* gaseous ZrI4, name: zirconium tetraiodide: ωB97M-V//ωB97X-D3(BJ) (remark: not checked against measurements; probably a little low, as the bonds to iodine come out too short) electron affinity (vertical) 1.86 eV, anion vertical electron detachment energy (VEDE) 2.38 eV
* gaseous Si2Br6, name: hexabromodisilane: B2GP-PLYP-D3(BJ)//ωB97X-D3(BJ) (remark: not checked against measurements) electron affinity (vertical) 0.16 eV, electron affinity (adiabatic) 1.46 eV, anion vertical electron detachment energy (VEDE) 2.76 eV
* gaseous ICN, name: cyanogen iodide: PBE0-D3(BJ)//ωB97X-D3(BJ) (remark: not checked against measurements) electron affinity (vertical) 0.19 eV, electron affinity (adiabatic) 1.62 eV, anion vertical electron detachment energy (VEDE) 3.43 eV
* gaseous ZrI, name: zirconium monoiodide: B2GP-PLYP-D3(BJ)//ωB97X-D3(BJ) (remark: not checked against measurements; a ground state's spin is unsure; spin-contaminated; probably a little low, as the bonds to iodine come out too short) electron affinity (vertical) 1.07 eV
* gaseous S2F10, name: disulfur decafluoride: r2SCAN-D4//ωB97X-D3(BJ) (remark: not checked against measurements) electron affinity (vertical) 1.27 eV, anion vertical electron detachment energy (VEDE) 4.49 eV
* gaseous MoBr(CO), name: bromo(carbonyl)molybdenum: B2GP-PLYP-D3(BJ)//ωB97X-D3(BJ) (remark: not checked against measurements; spin-contaminated) electron affinity (vertical) 1.05 eV
* gaseous SiFCl, name: chlorofluorosilylene: ωB97M-V//ωB97X-D3(BJ) (remark: not checked against measurements) electron affinity (vertical) 0.42 eV, anion vertical electron detachment energy (VEDE) 0.87 eV
* gaseous LaCl2I, name: dichloroiodolanthanum: ωB97M-V//ωB97X-D3(BJ) (remark: not checked against measurements; probably a little low, as the bonds to iodine come out too short) electron affinity (vertical) 1.39 eV, anion vertical electron detachment energy (VEDE) 1.61 eV
* gaseous CrO3, name: chromium trioxide: ωB97M-V//ωB97X-D3(BJ) (remark: not checked against measurements; unsure, as CCSD(T) disagrees; the double hybrid and the other functionals disagree) electron affinity (vertical) 3.70 eV, electron affinity (adiabatic) 4.00 eV, anion vertical electron detachment energy (VEDE) 4.21 eV
* gaseous SnMeI3, name: triiodo(methyl)tin: r2SCAN-D4//ωB97X-D3(BJ) (remark: not checked against measurements; probably a little low, as the bonds to iodine come out too short) electron affinity (vertical) 1.05 eV, anion vertical electron detachment energy (VEDE) 2.86 eV
* gaseous Cu(thd), name: (2,2,6,6-tetramethyl-3,5-heptanedionato)copper: ωB97M-V//ωB97X-D3(BJ) (remark: not checked against measurements) electron affinity (vertical) 0.06 eV, electron affinity (adiabatic) 0.41 eV, anion vertical electron detachment energy (VEDE) 0.83 eV
* gaseous AlH2I, name: dihydridoiodoaluminium: r2SCAN-D4//ωB97X-D3(BJ) (remark: not checked against measurements) electron affinity (vertical) 0.51 eV, electron affinity (adiabatic) 1.04 eV, anion vertical electron detachment energy (VEDE) 1.84 eV